| Crystal | System | Functional | Closest Si-Cu approach [angstrom] | Bader charge q_B of the Si impurity [e] | Dilation normal to the GB plane relative to the clean GB [angstrom] |
|---|---|---|---|---|---|
| Si at the Σ17 (410)[001] symmetric tilt grain boundary in fcc Cu | solute in place of Cu, solute density per area 1.26 nm⁻² | DFT-r2SCAN | 2.28 | 0.17 | 0.01 |